Within HSE06 on r2SCAN geometries, an In atom (bonded to 5 O; to 6 O without the defect; 2.06 Å from the defect) at an O vacancy (charge 0; the missing O was bonded to 3 In; nearest metals In at 1.7 Å, In at 2.1 Å, In at 2.4 Å, Ga at 2.9 Å and Ga at 3.5 Å) in amorphous InGaZnO4 quenched at 3 K/ps (remark: such values missed their lab check, which had only other elements; a learned potential made the glass) is found to have a ¹¹⁵In quadrupolar coupling constant C_Q of -118 MHz. Ni2H [#164] was studied in optB88-vdW//rev-vdW-DF2 (remark: only collinear orders in a small cell were searched), where its total magnetization per formula unit equals 0.27 μB and its max. atomic moment equals 0.13 μB.